Calculated properties

Task: estimate the PBEsol result for AgCu2In [F-43m].
Answer: DOS near EF (about ±0.2 eV) 0.267 states/eV per atom, average Fermi velocity 12.86 10⁵ m/s, single-crystal elastic constant C11 116.0 GPa, single-crystal elastic constant C12 122.9 GPa and single-crystal elastic constant C44 47.82 GPa

Task: estimate the PBEsol result for BC8 Ge (remark: doubtful: it includes the strain energy of another functional's geometry).
Answer: ΔE relative to the 2H diamond structure 95.05 meV per atom